Calculated properties

Crystal	System	Functional	Remark	E_segr vs the solute in its ground-state site in bulk Ru (<0 = bound) [eV]
N diffusion along the [1-210] symmetric tilt boundary with a (20-21) boundary plane in hcp Ru	-	r²SCAN	this method missed its lab check	-1.26
interfacial diffusion of B at the Ru(0001)/TiN(111) coincidence interface with N-terminated TiN	matched at 16:13 surface cells, rotated by 13.9°, TiN strained by 0.3% and 0.3%	RPBE	the same calculation in r2SCAN missed its lab check; an idealized interface	-0.72
Cu diffusion along the coincidence interface of Ru(0001) with bcc Ta(110)	matched at 6:5 surface cells, rotated by 19.5°, Ta strained by 0.2% and -1.8%	RPBE	the same calculation in r2SCAN missed its lab check; an idealized interface; metastable, as the host can rebuild around the defect	-0.47